First-principles data

Q: What does r2SCAN+rVV10 give for single Ag atom on freestanding 1T-ZrS<sub>2</sub> monolayer with one S vacancy in the top S layer (landing site for approach from below) (remark: the spin state depends on the k-mesh)?
A: The Hirshfeld spin population of Ag, N↑ − N↓ is 0.00 Bohr magnetons and the M<sub>tot</sub> is 1 Bohr magnetons.

Q: What does r2SCAN+rVV10 give for one Ag atom on free-standing monolayer 1T-HfS2 with one S vacancy in the upper face (where it lands from above) (remark: the spin state depends on the k-mesh)?
A: The Hirshfeld spin population of Ag, N↑ − N↓ is 0.01 Bohr magnetons and the M<sub>tot</sub> is 1 Bohr magnetons.